trigonal AgInS2 (silver indium disulfide) (P3m1)
functional: DD-RSH-CAM
theoretical minimum direct band gap: 2.026 eV
lab value: AgInS2 (chalcopyrite, I-42d): band gap = 1.9 eV

tetragonal InGa2P3 (I-4m2), at 8 GPa
functional: CAM-B3LYP
theoretical minimum direct band gap: 5.276 eV

ZrGeO4 (C2/m)
functional: r2SCAN meta-GGA
theoretical minimum direct band gap: 4.577 eV

InSbGeTe4 (R3m), +2% biaxial strain in the (0001) plane, other dimensions held
functional: HSEsol+SOC
theoretical minimum direct band gap: 0.538 eV

orthorhombic Rb2Pt3Se4 (Fmmm)
functional: vdW-DF3-opt2
theoretical minimum direct band gap: 0.994 eV

Sr3SnS4 (Pmm2), at 6 GPa
functional: HSE06 hybrid DFT
theoretical minimum direct band gap: 0.822 eV

CsNa2RhCl6 (R-3)
functional: r2SCAN meta-GGA
theoretical minimum direct band gap: 2.357 eV

orthorhombic PbCd2S3 (Imm2), +1.5% strain applied along the [001] axis
functional: HSE06 hybrid DFT
theoretical minimum direct band gap: 2.660 eV

trigonal Hf2SnS6 (P-3m1)
functional: HSE06 hybrid DFT
theoretical minimum direct band gap: 2.575 eV

rhombohedral CS14 (R-3m)
functional: HSE06+D3
theoretical minimum direct band gap: 3.775 eV

hexagonal Ca3As2P (P-62m), -0.75% strain applied along the [0001] axis
functional: HSE06 hybrid DFT
theoretical minimum direct band gap: 1.578 eV
elastic strain energy: 0.443 meV atom⁻¹
uniaxial stress (tension positive): -0.747 GPa

rhombohedral SnHg2ZnTe4 (R3m)
functional: DFT-LDA
theoretical minimum direct band gap: 0.438 eV

rhombohedral CaAl2B2O7 (R32), at 4 GPa
functional: HSEsol
theoretical minimum direct band gap: 6.573 eV

CaHg2Zn2S5 (R3m)
functional: DSH
theoretical minimum direct band gap: 2.160 eV

monoclinic SrAsPN4 (Cc), lattice parameters set to CaAsPN4 values
functional: HSE06 hybrid DFT
theoretical minimum direct band gap: 5.011 eV

monoclinic InGaSe2I2 (Cm)
functional: HISS
theoretical minimum direct band gap: 2.423 eV